Simulation summary

With RPBE//rev-vdW-DF2, we obtain for the surface reaction SiBr₃N(CH₃)₂(ads) → SiBr₂N(CH₃)₂(ads) + Br(ads) on C49-TiSi₂(021) with Si termination (lattice parameters a < c < b) (remark: the reactant is unbound in this method, so this means little) a forward barrier Ea,fwd, referenced to the adsorbed reactant of 0.68 eV.

With optB88-vdW//rev-vdW-DF2, we obtain for CH₃CH(CH₃)NCHCH₃* → CH₃CH(CH₃)NCCH₃* + H* on Ni/Si-terminated NiSi(111) (remark: the same calculation in rev-vdW-DF2 missed its lab check) a forward barrier Ea,fwd, referenced to the adsorbed reactant of 0.60 eV and a transition-state energy relative to the gas-phase reactant of -1.62 eV.

With r2SCAN+rVV10//rev-vdW-DF2, we obtain for Br atom transfer from adsorbed SiBrCl to the Si-terminated (112) surface of tetragonal MoSi₂, leaving SiCl* (remark: the same calculation in rev-vdW-DF2 missed its lab check) a forward barrier Ea,fwd, referenced to the adsorbed reactant of 0.22 eV.

Calculations on the reaction MoH2Cp2* → MoH2(Cp)* + (Cp)* on Mo(321) with optB88-vdW//rev-vdW-DF2 (remark: the same calculation in rev-vdW-DF2 missed its lab check; the saddle has no imaginary mode on a rigid slab; it probably has a faster way to split; the top lies below the separated reactants or products) yield a forward barrier Ea,fwd, referenced to the adsorbed reactant of -0.02 eV and a transition-state energy relative to the gas-phase reactant of -4.33 eV.

Calculations on the reaction CNH* → NH* + C* on Rh(111) precovered with 4.0 C per nm² (1.01 nm² cell) with rev-vdW-DF2 (remark: this method missed its lab check on clean surfaces' barriers; the barrier may be too high, as the path starts above the reactants' lowest state; the layer rearranges into a higher form than its reference, and a lower one may exist) yield a forward barrier Ea,fwd, referenced to the adsorbed reactant of 1.92 eV and a ΔΔE_TS (covered − clean, each vs. gas phase) of 0.77 eV.

Calculations on BH₂Cl* → BH₂* + Cl* on Cu(111) with optB88-vdW//rev-vdW-DF2 (remark: the same calculation in rev-vdW-DF2 missed its lab check) yield a forward barrier Ea,fwd, referenced to the adsorbed reactant of 0.29 eV and a transition-state energy relative to the gas-phase reactant of -0.62 eV.

Calculations on the reaction Ta(CH3O)3(NH3)* → Ta(CH3O)3* + NH3* on N-terminated ε-TaN(10-11) with RPBE//rev-vdW-DF2 yield a forward barrier Ea,fwd, referenced to the adsorbed reactant of 0.76 eV.

With rev-vdW-DF2, we obtain for the reaction Ni(EtCp)2* → Ni(cyclo[C(CHCH3)CHCHCHCH])(EtCp)* + H* on Ni(111) (remark: this method missed its lab check) a forward barrier Ea,fwd, referenced to the adsorbed reactant of 0.45 eV and a transition-state energy relative to the gas-phase reactant of -1.56 eV.

With optB88-vdW//rev-vdW-DF2, we obtain for the reaction Cu(CH₃C(CH₂)CH₃)* → Cu* + CH₃C(CH₂)CH₃* on Al-terminated θ-CuAl₂(001) (remark: the same calculation in rev-vdW-DF2 missed its lab check; the saddle has no imaginary mode on a rigid slab; the saddle is mainly another motion than the bond's breaking) a forward barrier Ea,fwd, referenced to the adsorbed reactant of 0.79 eV.

Calculations on AlCl₂* → AlCl* + Cl* on W(110) with rev-vdW-DF2 (remark: this method missed its lab check; a pose with a barely broken bond is lower) yield a forward barrier Ea,fwd, referenced to the adsorbed reactant of 0.04 eV.

Calculations on AlClF* → AlCl* + F* on Al/Co-terminated CoAl(110) with rev-vdW-DF2 (remark: this method missed its lab check) yield a forward barrier Ea,fwd, referenced to the adsorbed reactant of 0.67 eV.

With r2SCAN+rVV10//rev-vdW-DF2, we obtain for the reaction Co(tmeda)Cl2* → Co(CH3N(CH2)CH2CH2N(CH3)CH3)Cl2* + H* on Co/Si-terminated CoSi(100) (tmeda: tetramethylethylenediamine) (remark: the same calculation in rev-vdW-DF2 missed its lab check; the energy of spin polarization is rev-vdW-DF2's; the barrier may be far too high, as the path may not begin at the reactant's lowest pose; the slab's lower magnetic state isn't used) a forward barrier Ea,fwd, referenced to the adsorbed reactant of 1.28 eV.

Calculations on the reaction Ir(CH3C(O)CHC(CH2)O)(acac)2* → Ir(acac)2* + CH3C(O)CHC(CH2)O* on Si-terminated IrSi(011) (axes b < a < c) (acac: acetylacetonate) with rev-vdW-DF2 (remark: this method missed its lab check; the barrier may be too low, as DFT didn't follow the whole path; DFT didn't follow the whole path) yield a forward barrier Ea,fwd, referenced to the adsorbed reactant of 1.12 eV.

Calculations on the reaction HCHO* → HCO* + H* on Si-terminated NiSi2(111) with r2SCAN+rVV10//rev-vdW-DF2 (remark: the same calculation in rev-vdW-DF2 missed its lab check) yield a forward barrier Ea,fwd, referenced to the adsorbed reactant of 1.35 eV and a transition-state energy relative to the gas-phase reactant of -0.26 eV.

Calculations on CHCHC* → CHC* + CH* on the Al-terminated γ-TiAl (110) surface with RPBE//rev-vdW-DF2 yield a forward barrier Ea,fwd, referenced to the adsorbed reactant of 0.53 eV.

With optB88-vdW//rev-vdW-DF2, we obtain for the reaction TaH2(Cp)* → TaH(Cp)* + H* on Si-terminated TaSi2(10-12) (remark: the same calculation in rev-vdW-DF2 missed its lab check; the surface itself rearranges) a forward barrier Ea,fwd, referenced to the adsorbed reactant of 0.28 eV.